{"compound": "Mg₂Nb₂C", "space_group": "P3̄m1", "method": "DFT-r2SCAN", "shear modulus G [GPa]": 63, "Young's modulus (Y) [GPa]": 156}
{"compound": "perovskite cesium calcium hydride", "space_group": "Pm3̄m", "system": "gap: G0W0, wavelength: 589, thickness: 500", "method": "an independent-particle absorption spectrum (r2SCAN, shifted to G0W0's gap)", "Abbe value": 38.4}
{"compound": "V₂MnBC₂", "space_group": "Cmcm", "system": "spin-unpolarized", "method": "DFT-PBE", "volume [Å³ per atom]": 9}
{"compound": "KBH₄ (potassium borohydride)", "space_group": "F4̄3m", "method": "DFT-r2SCAN", "formation energy per atom [eV per atom]": -0.4, "expt.": "formation enthalpy -227 kJ/mol (cubic, 298 K)"}
{"compound": "BaPr₃O₄N", "space_group": "Cmc2₁", "method": "DFT-PBE", "formation energy per atom [eV per atom]": -2.6}
{"compound": "Ag₂BaS₂", "space_group": "P3̄m1", "method": "DFT-PBE", "volumetric mass density [g/cm³]": 5.68, "energy relative to competing phases [meV atom⁻¹]": 40, "atomisation energy per atom [eV per atom]": 3.51}
{"compound": "cubic perovskite strontium nickelate", "method": "r2SCAN+U", "magnetic moment [Bohr magnetons per atom]": 0.0}
{"compound": "beta-manganese pyrovanadate", "space_group": "C2/m", "system": "double counting: following, kelvin: 600", "method": "PBEsol+DMFT at 600 K", "magnetic-ion contribution to the states at the poorer edge of the DMFT gap (0 if there is no gap or a wide band sets it) [%]": 2, "mean persistent Mn moment (DMFT) [Bohr magnetons]": 4.8}